First-principles data

rev-vdW-DF2 gives α-In2Se3-prototype In2S3 bilayer (top layer fourfold side up, bottom layer fourfold side down) sliding from AbBcA BaCcB to AbBcA CbAaC (at +4% biaxial strain, sites lettered from the bottom, anions in capitals) (remark: not checked against measurements) an energy of a shear domain wall (Frenkel-Kontorova model) of 0.759 eV/nm, an energy of a tensile domain wall (Frenkel-Kontorova model) of 1.342 eV/nm and a width of a tensile domain wall (Frenkel-Kontorova model) of 4.81 nm.
optB86b-vdW predicts that an antiparallel CdI2-type CaBr2 bilayer sliding from AbC AcB to AbC BaC stacking (sites lettered from the bottom, anions in capitals) (remark: not checked against measurements; sensitive to the choice of valence shells) has an energy of a shear domain wall (Frenkel-Kontorova model) of 0.395 eV/nm, an energy of a tensile domain wall (Frenkel-Kontorova model) of 0.622 eV/nm and a width of a tensile domain wall (Frenkel-Kontorova model) of 4.61 nm.
optB86b-vdW gives a bilayer of MoSSe (S-Mo-Se from the bottom) on MoSSe (Se-Mo-S from the bottom) sliding from AbA BcB to AbA CaC stacking (under a vertical pressure of 8 GPa, sites lettered from the bottom, anions in capitals) (remark: not checked against measurements; sensitive to the choice of valence shells) an energy of a shear domain wall (Frenkel-Kontorova model) of 1.778 eV/nm, an energy of a tensile domain wall (Frenkel-Kontorova model) of 2.854 eV/nm and a width of a tensile domain wall (Frenkel-Kontorova model) of 3.18 nm.
r2SCAN+rVV10 predicts that a parallel-stacked MoSi2N4 bilayer on the sliding path from AbBcBbA BcCaCcB to AbBcBbA CaAbAaC stacking (at +2% biaxial strain, sites lettered from the bottom, anions in capitals) (remark: not checked against measurements) has an energy of a shear domain wall (Frenkel-Kontorova model) of 1.704 eV/nm, an energy of a tensile domain wall (Frenkel-Kontorova model) of 2.785 eV/nm and a width of a tensile domain wall (Frenkel-Kontorova model) of 10.90 nm.